Calculated properties

r²SCAN+rVV10 predicts that C6H8N12Zn [P-1] has a bulk/shear modulus ratio of 2.57, a longitudinal wave speed c_L of 3.73 km/s, a transverse sound velocity of 1.89 km/s, an average sound velocity of 2.12 km/s, a Debye temperature of 291 K and a lower limit of lattice thermal conductivity of 0.89 W/mK.
r2SCAN meta-GGA gives V2Ni2Ga [Cmmm] a total magnetic moment per atom of 0.00 μB per atom.
r²SCAN+rVV10 gives the 121Sb Mössbauer spectrum of Rb4RhSbCl12 [P4/mmm] a Sb isomer shift δ (vs. InSb) of 4.16 mm/s, a quadrupolar coupling constant at the Sb nucleus of 0.03 mm/s, a main component V_zz of the EFG tensor at Sb of -0.062 ×10²¹ V/m² and an electric field gradient asymmetry η at the antimony nucleus of 0.00.
r2SCAN meta-GGA gives Ba9Ge4O [#87] a main component V_zz of the EFG tensor at Ge of -2.82 ×10²¹ V/m², an electric field gradient asymmetry η at the germanium nucleus of 0.58, a magnitude of the Ge quadrupole coupling constant of 13.4 MHz, a highest Ge NQR frequency of 2.17 MHz, a main component V_zz of the EFG tensor at O of 0.036 ×10²¹ V/m² and an electric field gradient asymmetry η at the oxygen nucleus of 0.00.
r²SCAN+rVV10 predicts that BaCrC [P4/nmm] has a per-atom electron population of the occupied Ba(5p) states of 6.0, a barium 5p band centre (filled states only, Fermi level at zero) of -14.48 eV, a per-atom electron population of the occupied Cr(3d) states of 5.0, a chromium 3d band centre (filled states only, Fermi level at zero) of -2.55 eV, a per-atom electron population of the occupied C(2p) states of 3.5 and a carbon 2p band centre (filled states only, Fermi level at zero) of -3.60 eV.
r²SCAN with spin–orbit coupling predicts that Bi3NaO4Cl2 [#38] has a valence-band spin splitting of 13 meV, an energy separation of the spin-split conduction bands of 240 meV and a spin-splitting parameter α of the conduction band of 1.5 eV Å.
r²SCAN+rVV10 predicts that NpI4Cl [I4/m] has a main component V_zz of the EFG tensor at I of 19.2 ×10²¹ V/m², an electric field gradient asymmetry η at the iodine nucleus of 0.14, a magnitude of the I quadrupole coupling constant of 319 MHz, a highest I NQR frequency of 95.2 MHz, a main component V_zz of the EFG tensor at Cl of 8.12 ×10²¹ V/m² and an electric field gradient asymmetry η at the chlorine nucleus of 0.35.
r2SCAN meta-GGA gives Na3SmTb2S6 (sodium samarium terbium sulfide) [#12] (remark: 4f levels left out) a theoretical E_g^dir of 2.94 eV.
r2SCAN meta-GGA gives the Ba-Sr-In-Sn compound BaSrIn2Sn2 [#194] an interband imaginary permittivity ε″ at 3 eV of 13 and an interband imaginary permittivity ε″ at 5 eV of 6.2.
In the lab, Ni3Sn4 (C2/m) shows a band gap of 0 eV (metallic, no gap). r2SCAN meta-GGA predicts that the Ni-Sn compound Ni3Sn4 [#12] has a theoretical electronic band gap E_g with SOC included of 0.00 eV.
r2SCAN meta-GGA predicts that CaZrF6 [Cmme] has a magnitude of the Zr quadrupole coupling constant of 41.5 MHz and a highest Zr NQR frequency of 12.3 MHz.
r²SCAN+U+rVV10 gives Tl6Fe3Br14 [P1] a total spin magnetic moment with spin-orbit coupling of 4.00 μB per formula unit.